DFT results

## Al2 N1 P1 in P3m1, Cd atom occupying an Al lattice site (4-fold site), with 5.56% cadmium
PBE results
remark: doubtful: the moment doesn't fit the electron count, so bands are partly filled on this k-mesh
total spin moment per cell: 0.630 Bohr magnetons
maximum atom-resolved spin moment: 0.056 Bohr magnetons

## As3 Cd4 Rb1 in R-3m, (11-20) slab, 4.5 Å slab
PBE results
ionization potential (IP): 3.87 eV

## WMo2 in Cmcm, (001) surface, 4.4 Å film
PBEsol results
mean density of states in a window of roughly ±0.2 eV centred on E<sub>F</sub>: 0.994 states/eV per atom

## CdMg3O4 in Pm
PBEsol results
effective mass of electrons: 0.29 m_e

## Bi2 Br1 Cd2 Cl1 O4 in Pm
PBE+D3 results
effective mass of electrons: 0.58 m_e

## hexagonal CdS, In atom occupying a Cd lattice site, 1 of 18 replaced
r2SCAN results
substitutional energy: 1.02 eV

## Bi2 Ga1 In1 in P3m1
MACE-MPA-0 (machine-learned potential) results
average volume per atom: 35.9 Å³/atom

## Al2 Se1 Te1, P atom occupying a Se lattice site in a sheet, 1 of 9 replaced
MACE-MPA-0+D3(BJ) (machine-learned potential) results
substitutional energy: 1.08 eV

## Ge2 W1 in I4/mmm, Sn atom occupying a Ge lattice site, 1 of 18 replaced
r2SCAN results
lattice parameter along the a axis: 3.340 angstrom
unit-cell edge length c: 8.243 angstrom
average bond length at the dopant site (10 nearest neighbors): 2.784 angstrom
volumetric strain based on volume per atom: 1.715 %

## S4 Sn1 V1 in P2/m, nanosheet, 3-layer-thick film
HSE06 results
remark: doubtful: this k-mesh is coarse for a metal
E<sub>vac</sub> − E<sub>F</sub>: 6.45 eV

## Ge3 Si5 Ta2 W2 in Pm, neutral Ge monovacancy (next to 2 Ge, 3 Si, 2 Ta and 3 W), 24-atom cell, chemical potentials of the pure elements
PBEsol results
formation energy E<sub>f</sub>: 2.55 eV

## Au3 Hf1 In3 Zr1 in Fmm2
PBE results
heat of formation: -0.31 eV atom⁻¹

## ε-Ag3Sn in Pmmn, (100) surface, 9.8 Å film
PBE+D3 results
remark: doubtful: it includes the strain energy of another functional's geometry
surface energy γ: 1.01 J m⁻²

## Mo5Ge3 in I4/mcm, As substituting for Ge (next to 2 Ge and 8 Mo), 8.33% As
PBE results
lattice parameter along the a axis: 9.881 angstrom
unit-cell edge length c: 4.999 angstrom
average bond length at the dopant site (10 nearest neighbors): 2.660 angstrom
volumetric strain based on volume per atom: 0.039 %

## TiAl2 in I41/amd
PET-MAD-S 1.6 (machine-learned potential) results
heat of formation: -0.47 eV atom⁻¹

## C1 Si1 in C2, neutral Si monovacancy (site 2 of 3), 30-atom host supercell
PBEsol results
greatest distance moved by any host atom: 0.286 angstrom